First-principles data

Compound; System; Functional; Remark; Core-level Rh 3d5/2 binding energy (from the Fermi level, calibrated to one measured line) [eV]; Core-level Rh 3d5/2 binding-energy shift (relative to the substrate's own line) [eV]
bare Rh(111); "surface Rh atom (bonded to 9 Rh, and to Cl and W of the adsorbate; 0.2 Å above the adsorbate-free surface's top heavy atom) beside intact adsorbed WOCl4, coverage 1.01 per nm²"; RPBE ΔSCF on r2SCAN+rVV10 geometries; "its lab check passed, but had no case like this; partly dissociated, with a bond stretched by over 18%; at best metastable, as a reacted form is lower"; 307.04; -0.18